{"compound": "cubic Sc2Pd intermetallic", "space_group": "Fd-3m, no. 227", "system": "(1 1 0) surface", "method": "DFT (r2SCAN)", "surface energy [J/m2]": 1.52}
{"compound": "Ti3Zn2O", "space_group": "P4132", "system": "(210) surface", "method": "DFT (r2SCAN)", "surface energy [J/m2]": 2.00}
{"compound": "orthorhombic Ba4AsS2", "space_group": "Cmcm, no. 63", "system": "(0 2 3) surface", "method": "DFT (r2SCAN)", "surface energy [J/m2]": 0.40}
{"compound": "trigonal MnFe4Ga intermetallic", "space_group": "P-3m1, no. 164", "system": "(10-10) surface", "method": "DFT (r2SCAN)", "surface energy [J/m2]": 2.11}
{"compound": "orthorhombic Ba2Sb2O7", "space_group": "Imma, no. 74", "system": "(2 1 1) surface", "method": "DFT (r2SCAN)", "surface energy [J/m2]": 1.12}
{"compound": "orthorhombic copper nickel oxide (CuNi3O4)", "space_group": "Cmmm, no. 65", "system": "(0 1 0) surface", "method": "r²SCAN+U", "surface energy [J/m2]": 0.90}
{"compound": "orthorhombic zinc beryllium telluride (ZnBe2Te3)", "space_group": "Imm2, no. 44", "system": "(1 0 0) surface", "method": "r²SCAN+rVV10", "surface energy [J/m2]": 0.53}
{"compound": "C40 niobium digermanide", "system": "(0001) surface", "method": "DFT (r2SCAN)", "surface energy [J/m2]": 1.86}
{"compound": "trigonal calcium manganese fluoride (Ca2MnF6)", "space_group": "P-3m1, no. 164", "system": "(0001) surface", "method": "r²SCAN+U", "surface energy [J/m2]": 0.45}
{"compound": "rhombohedral Sr2TlSbO6", "space_group": "R-3, no. 148", "system": "(0001) surface", "method": "DFT (r2SCAN)", "surface energy [J/m2]": 1.19}
{"compound": "TiVW2", "space_group": "Fm-3m", "system": "(110) surface", "method": "DFT (r2SCAN)", "surface energy [J/m2]": 2.74}
{"compound": "tetragonal FeCo5Ga2 intermetallic", "space_group": "P4/mmm, no. 123", "system": "(1 1 2) surface", "method": "DFT (r2SCAN)", "surface energy [J/m2]": 2.11}
{"compound": "monoclinic zirconium tetrachloride", "space_group": "P2/c, no. 13", "system": "(2 0 -1) surface", "method": "r²SCAN+rVV10", "surface energy [J/m2]": 0.20}
{"compound": "infinite-layer SrFeO2", "space_group": "P4/mmm", "system": "(102) surface", "method": "DFT (r2SCAN)", "surface energy [J/m2]": 1.06}
{"compound": "ZnBe3Se4", "space_group": "P-43m", "system": "(331) surface", "method": "DFT (r2SCAN)", "surface energy [J/m2]": 0.70}
{"compound": "orthorhombic strontium palladium silicide (SrPd4Si)", "space_group": "Pnma, no. 62", "system": "(0 1 1) surface", "method": "DFT (r2SCAN)", "surface energy [J/m2]": 1.13}
{"compound": "orthorhombic TlO2H", "space_group": "Pmn2_1, no. 31", "system": "(0 0 1) surface", "method": "DFT (r2SCAN)", "remark": "may be polar", "surface energy [J/m2]": 0.71}
{"compound": "rhombohedral copper chromium titanium sulfide (Cu2Cr3TiS8)", "space_group": "R-3m, no. 166", "system": "(11-23) surface", "method": "DFT (r2SCAN)", "surface energy [J/m2]": 0.79}
{"compound": "Ho2CTe", "space_group": "R-3m", "system": "(10-14) surface", "method": "r²SCAN+rVV10", "surface energy [J/m2]": 0.82}
{"compound": "tetragonal CaNi4In6 intermetallic", "space_group": "I-42m, no. 121", "system": "(3 0 1) surface, no spin", "method": "DFT (r2SCAN)", "surface energy [J/m2]": 1.18}
{"compound": "Sr4Nb4O11", "space_group": "P4/mmm", "system": "(112) surface", "method": "DFT (r2SCAN)", "surface energy [J/m2]": 1.07}
{"compound": "tetragonal cadmium tin antimonide (CdSnSb2)", "space_group": "I-42d, no. 122", "system": "(2 1 3) surface", "method": "r²SCAN+rVV10", "surface energy [J/m2]": 0.61}
{"compound": "As16S17", "space_group": "P2", "system": "(10-3) surface", "method": "r²SCAN+rVV10", "surface energy [J/m2]": 0.17}
{"compound": "orthorhombic Mn5Al intermetallic", "space_group": "Cmmm, no. 65", "system": "(1 3 1) surface", "method": "DFT (r2SCAN)", "surface energy [J/m2]": 1.62}